compound & symmetry & case & theory & remark & result \\
\hline
IrF$_{3}$(11$\bar{2}$0) slab & No. 167 & 12.4 Å slab & rMS-RPBEl & - & ionization energy 6.27 eV \\
PdSrSe$_{2}$ & No. 63 & - & mBEEF & - & calculated band gap 0.50 eV \\
Si$_{4}$C$_{3}$Ge & No. 6 & point defect C$_{Si}^{0}$ (next to 3 C and 1 Ge), 32-atom supercell & r²SCAN & doubtful: a reported test of magnetic order or of stability may not show what is said of it & mean outward shift of the defect site's first shell of neighbours -0.233 Å; largest shift of a host atom 1.238 Å \\
Cu$_{4}$Ag$_{5}$(10$\bar{1}$1) slab & No. 164 & 9.5 Å slab & GGA-PBEsol & - & surface energy 1.18 J/m² \\
CuAuRb$_{2}$Te$_{2}$ & - & (100) thin film, approximately 8 Å thick, indexed in the ordered unit cell, with K on the outermost Rb sites & HISS & - & share of 193 nm light that the free film absorbs 12.37 % \\
Sn$_{2}$SiTeSe$_{2}$S & No. 8 & - & RPA@r2SCAN & doubtful: the cell and its end members may not have kept one structure & energy of mixing from Sn2SiSe3S and Sn2SiTe3S in the Cm structure -14.72 meV/atom \\
SnCdK$_{2}$S$_{4}$(001) slab & No. 121 & 13.4 Å slab & HSE12s & doubtful: it includes the strain energy of another functional's geometry & surface energy 0.77 J/m² \\
LiNbO3-type ZnGeO3 & R3c & Re substituting for Ge, 1 in 8 & r²SCAN & doubtful & substitution energy 1.33 eV \\
HgAu$_{3}$LiHf & No. 8 & - & GGA-PBEsol & - & bulk modulus 104 GPa \\
VNbSb$_{4}$(010) slab & No. 8 & 3.6 Å slab & vdW-DF2 & - & work function 4.57 eV \\
LaYP2 & R-3m & Se substituting for P, 12.5% Se & r2SCAN-L & - & density of states within about 0.4 eV of the Fermi level 0.167 states/eV per atom \\
SnCdAg$_{2}$Te$_{2}$SSe & No. 1 & - & r²SCAN & - & median energy of the optical transitions 3.592 eV; energy of mixing from Ag2CdSnS3Se and Ag2CdSnTe3Se in the Cm structure 6.372 meV/atom \\
Al$_{5}$Ni$_{2}$ & - & (001) thin film, roughly 10 Å in thickness, outermost Al sites occupied by Ti & HSE & - & calculated band gap 0.00 eV \\
AlGaFe(110) slab & No. 107 & 10.7 Å slab & r²SCAN & - & magnetic moment 0.59 μB per atom \\
Rb3NaW2O8 & P-3m1 & Se substituting for O (2-fold site), 1 in 24 & r2SCAN+rVV10 & - & substitution energy 2.93 eV \\
CrTl$_{2}$NaCl$_{6}$(10$\bar{1}$0) slab & No. 164 & 17.9 Å slab & GGA-PBEsol & - & surface energy 0.08 J/m² \\
PbCuF$_{6}$ & No. 2 & point defect Au$_{Cu}$, 1-in-4 replacement & PET-OMat-S (machine-learned potential) & - & substitution energy 2.23 eV \\
Al$_{2}$Ga$_{4}$P$_{3}$Sb$_{3}$ & No. 6 & point defect V$_{Sb}^{0}$ (next to 1 Al and 3 Ga), 24-atom supercell, referenced to the pure elements & r2SCAN+D3(BJ)-ATM & doubtful & formation energy 2.94 eV \\
AuPt$_{2}$Sc$_{3}$ & No. 123 & point defect Au$_{Pt}^{0}$, 24-atom supercell & r²SCAN & - & density of states within about 0.4 eV of the Fermi level 0.603 states/eV per atom \\
γ-InSe & - & point defect Re$_{In}$ (site 2 of 2), 1-in-14 replacement & DFT-LDA & doubtful: it includes the strain energy of another functional's geometry & substitution energy 4.09 eV \\
NiCoY$_{2}$B$_{2}$N$_{2}$ & No. 115 & - & r2SCAN+rVV10 & - & density of states within about 0.4 eV of the Fermi level 0.308 states/eV per atom \\
GaFeCsF$_{6}$ & No. 149 & - & r2SCAN+rVV10 & - & calculated band gap 1.12 eV \\
Nb4CrN5 & I4/m & (001) surface, 8.6 Å film & HSE & doubtful: it includes the strain energy of another functional's geometry & surface energy 1.36 J/m² \\
ZrHfSbAs & No. 164 & point defect V$_{As}^{0}$ (next to 6 Hf), 32-atom supercell, referenced to the pure elements & r2SCAN+SOC & doubtful: it includes the strain energy of another functional's geometry & formation energy 4.60 eV \\